First-principles data

Q: What does GGA-PBE give for the (11-20) surface of TlSbTe2 (R-3m) (4.5 Å film)?
A: The E_vac − E_CBM is 3.49 eV.

Q: What does LDA give for a 2D form of Mo2S3Se (Pm) (1L)?
A: The E_vac − E_CBM is 4.26 eV.